Within DFT-r2SCAN, an O atom (bonded to 1 In, 1 Ga and 2 Zn at 1.89 to 2.25 Å) in amorphous InGaZnO4 (cooled at 3 K/ps) (defect-free, quenched sample 2) (remark: such values missed their lab check; a learned potential made the glass) is found to have a NQCC C_Q for ¹⁷O of -1.88 MHz and a η$_Q$ of 0.18.
An inhibitor layer of 1-hexyne (bound by BuCCH + H* → C6H11*) on amorphous SiO2 with 4.1 OH per nm² (1.45 nm² cell, 0.7 molecules per nm²) was studied in r2SCAN+rVV10 (remark: one patch of a glass that a learned potential made; the slab has a lower form; this layer may not form), where its mean d_C-O at the adsorbate-surface interface equals 1.38 Å, its mean Q$_{Bader}$ of a molecule's largest adsorbed fragment equals 0.65 e and its supercell dipole moment change from the uninhibited surface, positive when the positive end points to the vacuum equals -0.08 e Å.